{"formula": "pair of neutral Be and Ni atoms in vacuum", "case": "lowest electronic state found, relative to the separated-atom limit", "xc": "scalar-relativistic Hartree-Fock", "remark": "not checked against measurements", "E_int at R = 0.35 Å [eV]": 635.9, "E_int at R = 0.4 Å [eV]": 452.2, "E_int at R = 0.45 Å [eV]": 331.9, "E_int at R = 0.5 Å [eV]": 247.8, "E_int at R = 0.6 Å [eV]": 140.2, "E_int at R = 0.7 Å [eV]": 80.87}
{"formula": "pair of neutral He and O atoms in vacuum", "case": "lowest electronic state found, relative to the separated-atom limit", "xc": "scalar-relativistic LDA", "remark": "not checked against measurements", "E_int at R = 0.25 Å [eV]": 273.4, "E_int at R = 0.3 Å [eV]": 177.0, "E_int at R = 0.35 Å [eV]": 116.6, "E_int at R = 0.4 Å [eV]": 77.64, "E_int at R = 0.45 Å [eV]": 52.06, "E_int at R = 0.5 Å [eV]": 35.04}